Computed values

PBEsol run on orthorhombic InAlPAs (space group Pmm2, No. 25), +3% shear strain between [100] and [001] (remark: doubtful) finished: electron effective mass = 0.10 m0